Calculated properties

When zinc titanium nitride (ZnTiN₂) in P3m1 is calculated with DFT (r2SCAN), the position of the strongest Raman peak is 64 cm^-1, the percentage share of the strongest Raman line in the spectrum's area is 62, the scattering efficiency of the strongest Raman-active phonon is 6900 ×10⁻⁹ per cm per sr, the total Raman scattering efficiency is 11000 ×10⁻⁹ per cm per sr and the mean optical dielectric constant is 10.74.